formula  system  theory  remark  ¹¹⁵In NQCC (C_Q) [MHz]
a-InGaZnO4 (cooling rate 270 K/ps)  In atom (bonded to 6 O; 3.53 Å from the defect) at an O vacancy holding one H (charge +1; as H on metal; the missing O was bonded to 1 In, 1 Ga and 2 Zn; nearest metals Ga at 1.9 Å, Zn at 2.4 Å, Zn at 2.5 Å, In at 2.8 Å and Ga at 3.3 Å)  HSE06 on r²SCAN geometries  such values missed their lab check, which had only other elements; a learned potential made the glass  191